Computed values

| compound | case | functional | WBI(Sc–N_leaving) | intrinsic atomic orbital (IAO) charge on the Sc center [e] | intrinsic atomic orbital (IAO) charge of the departing nitrogen [e] |
|---|---|---|---|---|---|
| transition state for hydrolysis of the Sc-N bond of the Sc(OH)F(H₂O)-NHSc(OH)₂(H₂O) cluster model of ScN in water | 3 further explicit waters, in pure water, hydrolysis; at this point: Sc-N breaks and H transfer | ωB97M-V/SMD//B3LYP-D4 | 0.13 | 1.42 | -0.96 |
| reaction intermediate for Sc–N bond cleavage by F⁻ in Sc(OH)F(H₂O)-NHSc(OH)₂(H₂O) (ScN cluster model) in aqueous solution | 3 further explicit waters, etchant at 1 mol/L, a path on which the metal first binds the new group; at this point: with the bond whole and a new group other than water on the metal | ωB97M-V/SMD//B3LYP-D4 | 0.37 | 1.38 | -1.04 |